Computed values

We ran r2SCAN+rVV10 on InGeSe (R-3m) and found that its vacuum-level shift from one side of a freestanding layer to the other is 0.00 eV.
We ran vdW-DF-cx on rhombohedral Bi2Te3 (R-3m) and found that its vacuum-level shift from one side of a freestanding layer to the other is 0.00 eV.